Simulation summary

Task: estimate the PBEsol result for tetragonal AgPd$_5$S (space group P4/mmm, tetragonal) (keeping the Pd$_5$AgSe lattice) (remark: doubtful).
Answer: N(E) within ~0.2 eV of E$_F$ 0.566 states/eV per atom

Task: estimate the PBEsol result for CdRhNiSn (space group F-43m).
Answer: N(E) within ~0.2 eV of E$_F$ 0.657 states/eV per atom and ⟨v$_F$⟩ 5.152 10⁵ m/s

Task: estimate the PBEsol result for trigonal AlAgCo$_2$ (space group P3m1, trigonal) (uniaxial strain ε = -1% along [1-100]).
Answer: N(E) within ~0.2 eV of E$_F$ 0.795 states/eV per atom, ⟨v$_F$⟩ 2.911 10⁵ m/s, degree of spin polarisation around E$_F$ -47.57 %, highest spin magnetic moment among all atomic sites 1.827 μ_B, strain energy 0.470 meV atom⁻¹ and uniaxial tensile stress (negative in compression) -1.334 GPa

Task: estimate the WC result for Hf5AlC2 (space group P-6m2).
Answer: N(E) within ~0.2 eV of E$_F$ 0.390 states/eV per atom

Task: estimate the PBEsol result for Ga7Al (space group P-6m2).
Answer: N(E) within ~0.2 eV of E$_F$ 0.389 states/eV per atom

Task: estimate the r2SCAN+D3(BJ) result for Ir4In4AlB (space group C2/m).
Answer: N(E) within ~0.2 eV of E$_F$ 0.307 states/eV per atom

Task: estimate the HSE06 result for cubic SnLa$_3$O (space group Pm-3m, cubic).
Answer: N(E) within ~0.2 eV of E$_F$ 0.670 states/eV per atom

Task: estimate the HSE06 result for rhombohedral MnTi$_2$B$_6$ (space group R-3m, rhombohedral).
Answer: N(E) within ~0.2 eV of E$_F$ 0.293 states/eV per atom, degree of spin polarisation around E$_F$ 78.63 % and highest spin magnetic moment among all atomic sites 3.737 μ_B